Simulation summary

Compound, Space group, System, Method, Remark, Result, observed
monoclinic SrCu2N2, "P2/m, no. 10", "(110) face, 5.0 Å film", r²SCAN, -, workfunction 2.5 eV, -
monoclinic HfZrCl8, "P2, no. 3", -, HSE03, -, computed E_gap 4.6 eV, -
CdHgSSe, R3m, -, HSEsol, -, computed E_gap 0.7 eV, -
InGaAlSb3, P3m1, "(11-20) surface, 9.0 Å film", GGA-PBE, -, E_surf 0.4 J/m^2, -
monoclinic MgZnO2, "C2/m, no. 12", "(010) face, 4.6 Å film", SevenNet-0 (machine-learned potential), -, E_surf 1.9 J/m^2, -
wurtzite ZnTe, -, "(11-20) face, 8.5 Å film", PBE+D3(BJ), -, electron affinity χ 2.8 eV, "ZnTe (zincblende, F-43m): electron affinity 3.53 eV"
monoclinic CoPtNi2Si4, "P21/m, no. 11", -, GGA-PBEsol, -, N(E) within ~0.4 eV of EF 0.290 states/eV per atom, -
rhombohedral In2SeS, "R3m, no. 160", "2D sheet, 4 layers", HSE06, doubtful, electron affinity χ 4.3 eV, -
tetragonal MgZnF4, "P-421m, no. 113", "(100) face, 9.5 Å film", GGA-PBE, -, E_surf 0.5 J/m^2, -
Li2ZrWO6, R3, "N substituting for O (site 1 of 2), 16.7% N", GGA-PBE, -, lattice parameter a 5.251 Å; unit cell dimension c 14.12 Å; average distance from the impurity site to the 4 nearest atoms 2.229 Å; ΔV_atom/V_atom 1.999 %, -
InGaN2, Cm, "(010) surface, 6.7 Å film", GGA-PBEsol, -, mean nearest-neighbour (NN) spacing 1.944 Å; height difference between the highest and lowest nuclei in the film 5.406 Å; minimum distance between any two atoms 1.845 Å, -
monoclinic Zr3Ta2C5, "C2/m, no. 12", -, r²SCAN, -, lattice parameter a 5.629 Å; b 3.251 Å; unit cell dimension c 13.46 Å, -
Zn2HgSeTe2, I-4m2, "Li substituting for Hg, 1 in 5", GGA-PBEsol, -, lattice parameter a 4.209 Å; unit cell dimension c 18.57 Å; average distance from the impurity site to the 4 nearest atoms 2.646 Å; ΔV_atom/V_atom -1.702 %, -
orthorhombic HfSiO4, "Cmmm, no. 65", -, HSE06@PBE, -, computed E_gap 3.8 eV, HfSiO4 (amorphous): band gap 6.0 eV
trigonal HfSSe, "P3m1, no. 156", "phosphorus-on-selenium substitution (P_Se), 1 in 9", r2SCAN+D3(BJ), doubtful, net μ_spin per cell 0.480 μ_B; highest spin magnetic moment among all atomic sites 0.078 μ_B, -
C54 TiSi2, "Fddd, no. 70", "neutral titanium vacancy (V_Ti), 36-atom cell", GGA-PBEsol, -, average outward movement of the atoms coordinating the defect site -0.039 Å; maximum host-atom displacement Δr_max 0.126 Å, -